Computed values

Crystal & Space group & Case & Functional & Remark & E(α = 1 μm⁻¹) [eV] \\
\hline
dibarium trisilicate & P2$_1$/c, no. 14 & gap: HSE06, wavelength: 589, thickness: 500 & r2SCAN with independent particles and HSE06's gap, where absorption reaches 1 per μm & 0.64 eV above the gap & 7.01 \\
CdZnTe$_2$ & I$\bar{4}$2d, no. 122 & - & r2SCAN+rVV10 with independent particles and HSE06's gap, where absorption reaches 1 per μm & - & 1.93 \\
α-lithium boron nitride & - & gap: HSE06, wavelength: 589, thickness: 500 & r2SCAN with independent particles and HSE06's gap, where absorption reaches 1 per μm & by direct transitions alone, 0.57 eV above the indirect gap & 5.24 \\
spinel MnFe2O4 & Fd-3m & gap: HSE06, wavelength: 589, thickness: 30 & r2SCAN+U with independent particles and HSE06's gap, where absorption reaches 1 per μm & 0.57 eV above the gap & 2.20 \\